Simulation summary

| crystal | space group | theory | remark | result |
|---|---|---|---|---|
| trigonal NiIn2Se4 | P-3m1 | r²SCAN+rVV10 | - | cell volume per atom 25.4 Å³/atom |
| rhombohedral BaTiF6 (barium hexafluorotitanate) | R-3m | r2SCAN | - | total magnetic moment per atom 0.00 μB per atom |
| rhombohedral CaCdF4 | R-3m | AFQMC on cohesion (with the RPA's size correction) | - | cohesive energy from auxiliary-field quantum Monte Carlo 4.38 eV atom⁻¹; relative correlation contribution to the cohesive energy 25 % |
| monoclinic Na2FePtO4(OH) | C2/m | r²SCAN+U | the magnetic order is undecided | total magnetic moment per atom 0.50 μB per atom |
| monoclinic ReSeBr3 | C2/m | r²SCAN+rVV10 | - | calculated minimum direct band gap 0.24 eV |
| GaGeTe | R-3m | HSE06 | - | calculated minimum direct band gap 0.89 eV |
| trigonal VSiF6 | P-31c | r²SCAN+U | - | formation energy from the elements -3.27 eV atom⁻¹ |
| Y6Bi2Se5S7 | Pm | HSE06 | - | calculated minimum direct band gap 2.41 eV |
| Eu3Ge2 | P4/mbm | PBE | - | largest local moment 6.83 μB; saturation magnetization 1.74 T; Fermi-level spin polarization magnitude 63 %; ferromagnetic stabilization energy relative to the lowest competing magnetic order 11 meV per magnetic atom |
| Dy3CdC | Pm-3m | r²SCAN+rVV10 | - | density 8.65 g/cm3; D(E_F) 0.56 per eV per atom |
| tetragonal Sr(N3)2 (strontium azide) | I4/mcm | r2SCAN | - | cell volume per atom 15.2 Å³/atom |
| triclinic Li10Be2O7 | P-1 | PBE | - | density 2.09 g/cm3; cohesive energy (E_coh) 4.38 eV atom⁻¹ |
| orthorhombic LuAu3 | Pmmn | r2SCAN | - | formation energy from the elements -0.74 eV atom⁻¹ |
| tetragonal Hg2BrCl | I4mm | HSE06 | - | calculated minimum direct band gap 3.74 eV |
| LiMg(CN2)(N3) | P2/m | r²SCAN+rVV10 | - | cell volume per atom 10.6 Å³/atom |
| monoclinic RbMoRe2As3 | P21/m | PBEsol, at 300 K with vibrations | - | finite-temperature volume V at 300 K (DFT-PBEsol, vibrations included) 24.39 Å³/atom |